Calculated properties

Mg₆Pt₅Cu (No. 10)
functional: r²SCAN
DOS at E_F with SOC: 0.22 per eV per atom
E_coh (SOC): 4.07 eV per atom

AgScO2 (P63/mmc)
functional: r²SCAN
electron DOS effective mass: 0.79 mₑ
effective density of states for electrons at room temperature: 1.8e+19 cm^-3
spacing of the two lowest CBs: 1.22 eV
effective mass of holes: 2.0 mₑ
hole density-of-states effective mass: 7.0 mₑ
hole effective density of states (Nv) at room temperature: 4.7e+20 cm^-3